Calculated properties

Compound & Symmetry & System & Functional & Remark & Highest phonon wavenumber at q = 0 (without LO–TO splitting) [cm-1] \\
\hline
molybdenum dinitride & P6$_3$/mmc, hexagonal & at 15 GPa & GGA-PBEsol & without LO-TO splitting & 1215 \\